Compound; Symmetry; System; Theory; Remark; Result
Ga2O3; C2/m; Y migration by the vacancy mechanism, β-phase, on Ga's site, paired with a vacancy of Ga, charge -3; HSE06; "r2SCAN's barrier changed by +0.34 eV from the smaller supercell to the larger, so it may not be converged in the cell's size; In r2SCAN a form with the empty site further from the guest, or the host further rearranged, lies up to 0.2 eV below the lowest compact form"; "migration energy barrier along the [0 1 0] direction 1.81 eV; highest solute-jump saddle-point energy Esp 1.32 eV"
lithium metatantalate (LiTaO3); R3c; interstitial vanadium diffusion, rhombohedral, doubly positive, unpaired electrons: 3; r²SCAN; -; energy barrier for three-dimensional migration 2.56 eV
ZnO; -; Mo migration by the interstitial mechanism, wurtzite, charge +3, unpaired electrons: 3; RPA+ on r²SCAN's orbitals; "In r2SCAN a form with the displaced host atom further from the guest, or the host further rearranged, lies up to 0.2 eV below the lowest compact form; this method missed its lab check"; (0 0 1) in-plane migration barrier 1.24 eV
TiO2; -; Cu migration by the interstitial mechanism, anatase, charge +2, unpaired electrons: 1; HSE06; this method missed its lab check; migration barrier in all three dimensions 0.97 eV
zinc telluride (ZnTe); F-43m; diffusion of tellurium-site phosphorus via tellurium vacancies, zinc-blende, singly negative; r²SCAN; -; "energy barrier for three-dimensional migration 2.45 eV; highest solute-jump saddle-point energy Esp 2.45 eV"
hafnium(IV) silicate (HfSiO4); I4_1/amd; Fe(i) migration, zircon-type, triply positive, unpaired electrons: 5; r²SCAN; -; "migration energy barrier along the [0 0 1] direction 0.34 eV; Em (3D, upper bound) 1.66 eV"
aluminum(III) oxide (Al2O3); -; C(i) migration, corundum, doubly negative; CCSD(T) embedded in RPA+; this method missed its lab check; migration barrier in all three dimensions 2.20 eV
Cu2O; -; N migration by the interstitial mechanism, cuprite, charge +1, unpaired electrons: 2; r²SCAN; this method missed its lab check; migration barrier in all three dimensions 1.11 eV
Ge; -; Mo migration by the interstitial mechanism, diamond-cubic, charge +1, unpaired electrons: 1; HSE06; "The search reached its limit of time before it had tried every likely hop, so a lower path is likelier than usual; The program warned of excitonic_instability at the lowest form or on the highest hop, so an electronic state may not be the lowest; If the spin changes on the way, to 3 unpaired electrons, the barrier in r2SCAN could be as low as 0.68 eV; If the spin changes on the way, to 5 unpaired electrons, the barrier in r2SCAN in the smaller cell could be as low as 0.83 eV"; migration barrier in all three dimensions 1.06 eV
SrCu2O2; I4_1/amd; Cu(i) migration, ion charge: 1, path: the easiest; r²SCAN on a learned potential's paths; -; migration barrier Em 0.08 eV
Ca4Al6O13; I-43m; Ca migration by the vacancy mechanism, charge: 2, path: the easiest; r²SCAN on a learned potential's paths; -; migration barrier Em 1.83 eV
zirconium(IV) oxide (ZrO2); -; C(i) migration, monoclinic, doubly negative; HSE06; this method missed its lab check; (1 0 0) in-plane migration barrier 2.03 eV
hafnium(IV) oxide (HfO2); -; Si(i) migration, polar orthorhombic, net charge 0; r²SCAN; this method missed its lab check; diffusion barrier along [0 0 1] 1.42 eV
GeO2; -; Ar migration by the interstitial mechanism, rutile, charge 0; RPA+ on HSE06's orbitals; this method missed its lab check; diffusion barrier along [0 0 1] 0.17 eV
In2O3; -; B migration by the interstitial mechanism, bixbyite, charge +3; r²SCAN; this method missed its lab check; migration barrier in all three dimensions 1.78 eV
ordered Hf0.5Zr0.5O2; -; Fe(i) migration, ordered ferroelectric, net charge 0, unpaired electrons: 2; RPA+ on r²SCAN's orbitals; this method missed its lab check; diffusion barrier along [1 0 0] 1.70 eV
SnO2; P42/mnm; Fe migration by the interstitial mechanism, rutile, charge +3, unpaired electrons: 5; r²SCAN; -; "migration energy barrier along the [0 0 1] direction 0.21 eV; Em (3D, upper bound) 1.79 eV"
tungsten(IV) selenide (WSe2); -; diffusion of selenium-site chlorine via selenium vacancies, bulk 2H, singly positive; HSE06; this method missed its lab check; (0 0 1) in-plane migration barrier 3.29 eV
InGaAs2; P-4m2; N migration by the vacancy mechanism, ordered zinc-blende, on As's site, paired with a vacancy of As, charge +1; r²SCAN; -; "migration energy barrier along the [1 0 0] direction 2.48 eV; highest solute-jump saddle-point energy Esp 2.48 eV; (0 0 1) in-plane migration barrier (upper bound) 3.06 eV; Em (3D, upper bound) 3.27 eV"
indium monophosphide (InP); -; Pt(i) migration, zinc-blende, singly positive, unpaired electrons: 1; CCSD(T) embedded in RPA+; The program warned of lost_moment; migration barrier in all three dimensions 0.97 eV
LiF; -; Li migration by the vacancy mechanism, rock-salt, charge -1; CCSD(T) embedded in RPA+; -; energy barrier of the shortest elementary jump (2.82 Å) 0.68 eV
ZnS; -; Si migration by the interstitial mechanism, zinc-blende, charge +4; r²SCAN; "In r2SCAN a form with the displaced host atom further from the guest, or the host further rearranged, lies up to 0.5 eV below the lowest compact form; this method missed its lab check"; migration barrier in all three dimensions 2.24 eV
gallium mononitride (GaN); P6_3mc; Ge(i) migration, wurtzite, net charge +4; HSE06; In r2SCAN a form with the displaced host atom further from the guest, or the host further rearranged, lies up to 0.5 eV below the lowest compact form; energy barrier for migration within the (0 0 1) plane 1.86 eV
yttrium aluminium garnet (Y3Al5O12); -; Cu(i) migration, garnet, doubly positive, unpaired electrons: 1; HSE06; this method missed its lab check; diffusion barrier along [1 -1 -1] 0.56 eV
tungsten(IV) sulfide (WS2); P6_3/mmc; H(i) migration, bulk 2H, singly positive; r²SCAN; -; "energy barrier for migration within the (0 0 1) plane 0.28 eV; Em (3D, upper bound) 1.02 eV"
elemental silicon (Si); -; Ni(i) migration, diamond-cubic, net charge 0; RPA+ on r²SCAN's orbitals; -; migration barrier in all three dimensions 0.10 eV
trisilicon tetranitride (Si3N4); P6_3/m; diffusion of nitrogen-site arsenic via nitrogen vacancies, β-phase, singly positive; r²SCAN; -; "migration energy barrier along the [0 0 1] direction 4.91 eV; highest solute-jump saddle-point energy Esp 3.99 eV; Em (3D, upper bound) 5.15 eV"
carborundum (SiC); -; Zn(i) migration, 4H, net charge 0; RPA+ on HSE06's orbitals; "HSE06's own value at that k-point differs by 0.41 eV from that with the cell's usual sampling, so the defect's levels disperse or its state differs; this method missed its lab check"; (0 0 1) in-plane migration barrier 0.72 eV
aluminium arsenide (AlAs); F-43m; Ag(i) migration, zinc-blende, singly positive; HSE06; -; energy barrier for three-dimensional migration 0.34 eV
gallium monophosphide (GaP); -; diffusion of phosphorus-site sulfur via phosphorus vacancies, zinc-blende, doubly positive; r²SCAN; "The guest and the vacancy have formal charges of one sign, so they may repel, and be kept together only by the definition; this method missed its lab check"; migration barrier in all three dimensions 2.59 eV
scandium sesquioxide (Sc2O3); -; C(i) migration, bixbyite, doubly negative; r²SCAN; this method missed its lab check; migration barrier in all three dimensions 1.96 eV
boron nitride (BN); -; P(i) migration, zinc-blende, singly negative; HSE06; "The r2SCAN search in the smaller supercell gave a path whose top lies 0.3 eV above this path's highest saddle in that same cell; this method missed its lab check"; migration barrier in all three dimensions 5.73 eV